Mg2GeSe4 in Fd-3m, at 1.5 GPa | DFT-LDA | lowest optical phonon frequency at Γ (imaginary shown as negative): 40.37 cm⁻¹